Calculated properties

reaction ZrCp2Cl2* + AlH3* → ZrCp2Cl* + AlH3Cl* on Al-terminated D023-ZrAl3(110) / harmonic transition-state theory on r2SCAN+rVV10//rev-vdW-DF2 (remark: the same calculation in rev-vdW-DF2 missed its lab check on barriers) / 200 °C forward rate constant per site at unit coverages, log10(k/s⁻¹): 5.5 / 300 °C forward rate constant per site at unit coverages, log10(k/s⁻¹): 6.5 / 400 °C forward rate constant per site at unit coverages, log10(k/s⁻¹): 7.3 / log10 of the reverse rate constant in s⁻¹ at 300 °C, per site at unit coverages: 5.6
gallium nitride, S_N–Li_Ga pair, net spin 2 μB at charge +1 and 1 μB at charge 0 / HISS (remark: from an extrapolated curve; such barriers missed their lab check, and real ones can be far lower) / classical barrier to electron trapping by the defect in charge state +1, from configuration-coordinate curves: 1.69 eV
amorphous InGaZnO_x (In/Ga/Zn molar ratio 2/1/3), Ga atom (bonded to 4 O; 3.54 Å from the defect) at an O vacancy (charge 0; the missing O was bonded to 1 Ga and 2 Zn; nearest metals Ga at 1.4 Å, Zn at 1.5 Å, Zn at 2.1 Å, Zn at 3.1 Å and In at 3.5 Å) / HSE06 on r2SCAN geometries (remark: such values missed their lab check; a learned potential made the glass) / ⁷¹Ga quadrupole coupling constant (C_Q): 7.4 MHz
4H-silicon carbide, N_C–Mg_Si pair, 4H polytype, charge 0, spin 1/2, on the hexagonal site of C and the quasi-cubic site of Si, about C1 symmetry, nucleus: C with 3 Si at 1.85 to 1.87 Å and 1 Mg at 2.18 Å, with the most spin / DD-PBE0 on HSE06 geometries / A_iso(¹³C): 37.4 MHz / ¹³C anisotropic hyperfine parameter b (A∥ = a + 2b): 47.0 MHz / Voronoi spin population of the atom: 0.495 electrons
P42/nmc tetragonal Hf0.5Zr0.5O2:(La,H), La on 6.25% of cation sites, H on 3.12% of anion sites, stress-free, one quasi-random Hf15Zr15La2O62H2 cell / DFT (PBEsol) (remark: not checked against measurements) / minimum pseudocubic lattice parameter: 5.086 Å / intermediate pseudo-cubic cell parameter: 5.109 Å / max(apc, bpc, cpc): 5.190 Å
the gas-phase reaction Ti(N(CH3)2)4 + SiH3NHSiH3 → Ti(N(SiH3)2)(N(CH3)2)3 + HN(CH3)2, second reactant: a molecular model of an imide bridge; surface modeled: silicon nitride / ωB97M-V//ωB97X-D3(BJ) / transmission coefficient κ (Eckart tunneling, highest TS, 100 °C): 1 / transmission coefficient κ (Eckart tunneling, highest TS, 200 °C): 1 / transmission coefficient κ (Eckart tunneling, highest TS, 300 °C): 1 / transmission coefficient κ (Eckart tunneling, highest TS, 400 °C): 1
fluorine incorporated in place of oxygen in an amorphous In-Zn-O network (In-to-Zn ratio of 2 to 1), charge +1, as a fluoride ion, with F bonded to Zn at 2.05 Å, In at 2.17 Å, Zn at 2.18 Å, In at 2.57 Å / r2SCAN meta-GGA (remark: a learned potential made the glass) / highest local vibrational mode frequency of the defect (harmonic, frozen host): 388 1/cm / AIM charge q(F) of that atom: -0.80 e
gas-phase dissociative ionization e⁻ + Ge(OMe)4 → Ge(OMe)3⁺ + OCH3 + 2 e⁻ / CCSD(T)//ωB97X-D3(BJ) (remark: not checked against measurements) / 0 K thermochemical limit for the reaction: 11.03 eV
bixbyite indium oxide, Zn_In–N_O pair, charge +3, spin 1/2, on the In site with 6 O at a mean 2.19 Å, about C1 symmetry, nucleus: In with 6 O at 2.10 to 2.24 Å, 3.03 Å from the atom with the most spin / DD-PBE0 on HSE06 geometries (remark: the isotropic part lacks core polarization) / isotropic hyperfine coupling constant a_iso for ¹¹⁵In: 106 MHz / anisotropic ¹¹⁵In hyperfine interaction constant b (A∥ = a + 2b): 6.54 MHz
cobalt (Fm-3m), interstitial-interstitial C–H complex, 108-site supercell, 2.54 Å apart, sharing 2 host neighbours, C beside 6 Co, H beside 6 Co / r2SCAN meta-GGA / relaxation volume change ΔV_rel on pairing: -0.3 Å3 / greatest distance moved by a host atom: 0.12 Å / Bader charge on C: -0.95 e / d_min(C-Co): 1.85 Å / Bader charge on H: -0.32 e / d_min(H-Co): 1.79 Å
amorphous InGaZnO_x (In/Ga/Zn molar ratio 2/1/2), O atom (bonded to 1 In, 1 Ga and 2 Zn; 3.54 Å from the defect) at an O vacancy with one H 2.2 Å away (charge -1; as H on metal; the missing O was bonded to 2 In and 1 Zn; the metals nearest to the vacant site are Zn at 1.7 Å, In at 2.0 Å, In at 2.4 Å, Zn at 2.9 Å and Ga at 3.5 Å) / HSE06 on r2SCAN geometries (remark: such values missed their lab check; a learned potential made the glass; metals trap two of the electrons, and in HSE06 such forms are almost never as stable as charge +1) / C_Q(¹⁷O): -2.43 MHz
gaseous Ta(CF3)F4, name: tetrafluoro(trifluoromethyl)tantalum / binary-encounter-Bethe (BEB) theory on G0W0 levels//ωB97X-D3(BJ) (remark: not checked against measurements) / maximum of the total ionization cross section σ_ion(E) for electron collisions: 13.2 Å² / E(σ_max) for electron-impact ionization: 117 eV
beta-Ga2O3 (C2/m), S on O's site next to a vacancy of O, charge +1, spin 1/2, on the O site with 3 Ga at a mean 1.91 Å and the O site with 3 Ga at a mean 1.91 Å, about C1 symmetry, nucleus: Ga with 5 O at 1.90 to 2.05 Å, 3.43 Å from the atom with the most spin / HSE06 hybrid DFT (remark: this charge is never the stable one; the isotropic part lacks core polarization) / smallest-magnitude principal value of the ⁶⁹Ga hyperfine tensor: 194 MHz / gallium-69 hyperfine parameter along the principal axis of second-strongest coupling: 195 MHz / ⁶⁹Ga A-tensor eigenvalue of largest magnitude: 234 MHz
O/Ir(111) at θ = 1/4 ML, fcc hollow sites, (2×2), band of the skeletal bend at CH bonded to two C and Ru (mixed with the bend of CH bonded to two C and Ru; the 2nd highest in wavenumber of 3 such; one mode per cell) at the reacting site after the step Ru(EtCp)2 → C14H17Ru* + H* (Ru(EtCp)2 dissociates at a C-H bond of an ethyl's CH3), 1.0 nm² cell / rev-vdW-DF2 (remark: not checked against measurements; the product may have lower forms) / IR intensity per cell from the dynamic dipole normal to the surface: 0.0 km/mol
diniobium nitride (P-31m), Ti_Nb center, rich limits set by the pure elements or spontaneous vacancies, ignoring other compounds / RPBE on r2SCAN geometries (remark: not checked against measurements) / Ti impurity formation energy in the Nb-rich limit, referenced to bulk Ti: -0.68 eV / Ti impurity formation energy in the N-rich limit, referenced to bulk Ti: -1.90 eV
α-cristobalite SiO2(101) with 4.9 single silanols per nm², reaction O-H* + GeCl4 + H2O → O-GeCl3* + HCl + H2O (first ligand exchange), 1.63 nm² cell / HSE06-D3(BJ)//r2SCAN+rVV10 / theoretical electronic gap of the thin slab model with its surface states prior to the reaction step: 7.75 eV / highest occupied level of the slab relative to the vacuum level before the reaction: -9.19 eV / E_LUMO − E_vac of the slab before reaction: -1.44 eV / theoretical gap between the highest occupied and lowest unoccupied levels of the reacted thin slab (surface states included, any gaseous product removed): 6.15 eV / vacuum-aligned highest occupied eigenvalue of the slab in the final state without any gas-phase product: -8.93 eV / lowest unoccupied eigenvalue of the final-state slab (E_vac = 0, any gas-phase product removed): -2.79 eV
diamond cubic Si (Fd-3m), Al on Si's site next to interstitial Si, net spin 1 μB at charge +2 and 0 μB at charge +1 / HSE06 hybrid DFT (remark: it has rearranged away from the named sites) / (+/2+) thermodynamic transition level above the valence band edge: 0.20 eV / (+/2+) thermodynamic transition level below the conduction band edge: 0.94 eV
reaction 9/2 [Cu(iPr-amd)]2(g) + 9 [Al(CH3)2Cl]2(g) → Cu9Al4(s) + 9 Al(iPr-amd)Cl2(g) + 5 Al(CH3)3(g) + 21 CH3(g), iPr-amd: N,N'-diisopropylacetamidinate / RPBE//rev-vdW-DF2 (remark: this method missed its lab check, putting depositions too far uphill) / ΔE_elec of reaction: 24.24 eV / reaction Gibbs energy at 200 °C with all gaseous species at partial pressures of 1 bar: 6.09 eV / reaction Gibbs energy at 300 °C with all gaseous species at partial pressures of 1 bar: 2.78 eV / reaction Gibbs energy at 400 °C with all gaseous species at partial pressures of 1 bar: -0.48 eV
amorphous In-Ga oxide (In:Ga = 1:2), O atom (bonded to 3 Ga at 1.78 to 1.94 Å), defect-free, quenched sample 3 / r2SCAN meta-GGA (remark: such values missed their lab check; a learned potential made the glass) / C_Q(¹⁷O): 5.05 MHz / ηQ: 0.74
initially clean Cu(110) surface with Cl at a coverage of 8.4 × 10¹⁴ cm⁻², recoil ejection of Cl from the surface, kick along the outward normal to the Cl atom, which has 3 Cl-Cu bonds to the surface and lies 0.41 Å below the highest atom, 0.72 nm² cell at 0 K, one trajectory after a recoil of 3.584 eV / r2SCAN molecular dynamics / local magnetic moment in the atomic spheres of the Cl at 13.51 fs: 0.00 μB / local magnetic moment in the atomic spheres of the Cl at 25.26 fs: 0.00 μB / local magnetic moment in the atomic spheres of the Cl at 42.09 fs: 0.00 μB / local magnetic moment in the atomic spheres of the Cl at 63.18 fs: 0.00 μB / local magnetic moment in the atomic spheres of the Cl at 84.67 fs: 0.00 μB
SiO2 on (001) silicon (model 3), Si dangling bond (backed by three Si, a centre of the Pb family) near the interface, 0.9 Å into the Si from interface 1, total charge 0, reaction: Si-H + HCl → Si-Cl + H2 / HSE06 hybrid DFT (remark: one path at one site in one model; not checked against measurements) / forward reaction barrier: 0.95 eV / activation energy of the reverse reaction: 1.68 eV / reaction energy ΔEr (EFS − EIS): -0.73 eV
isolated slab with 6 metal-atom layers built from bulk P21/c Hf0.5Zr0.5O2 in the (001) orientation, Hf and Zr in alternate planes, 2×1 cell, bare, doped with 1 La for Hf and 1 interstitial H per 53 Å² cell, dopants in the second cation layer at the face with the lower vacuum level before doping / one-shot HSE06 on r2SCAN+rVV10 orbitals and geometries (remark: the same calculation in r2SCAN+rVV10 missed its lab check; includes a move of the H to the surface) / dopant segregation energy (mid-film reference, negative when segregation is favored): -0.267 eV per La
hydroxylated w-ZnO(0001) with a bridging OH coverage of 5.6 nm⁻², F atom (bonded to Mo, and to Zn of the surface) of intact adsorbed MoF6, coverage 0.92 per nm² / PBEsol ΔSCF on r2SCAN+rVV10 geometries (remark: its lab check passed, but had no case like this; the slab has an unscreened polarization field; partly dissociated, with a bond stretched by over 18%; the slab's own field lowers the top's lines by roughly 0.2 eV against the substrate's; a bond of the surface opens) / BE(F 1s) relative to E_vac of the surface prior to adsorption (single-line experimental calibration): 687.20 eV
free-standing GeO2 in the rutile structure (P42/mnm, (110) slab, thickness = 6 cation layers), 2×1 cell, bare, doped with 1 Hf for Ge per 36 Å² cell, dopants in the second cation layer / r2SCAN+rVV10 (remark: this method missed its lab check) / segregation energy from the film's middle (negative if favorable): -0.186 eV per Hf